hafnium zirconium titanium nitride (Hf3ZrTi2N6) (space group No. 187) was studied in PBEsol, where its formation energy equals -1.81 eV/atom. the Ir-Ni-Cu-Al compound Ir2NiCuAl4 (space group No. 65) was studied in AM05, where its formation energy equals -0.69 eV/atom. GaGe2Sb (space group No. 122) was studied in HSE06 (remark: doubtful: it includes the strain energy of another functional's geometry), where its formation energy equals -0.01 eV/atom. Within GAM, scheelite-type ScVO4 (space group I41/a) is found to have a formation energy of -2.43 eV/atom.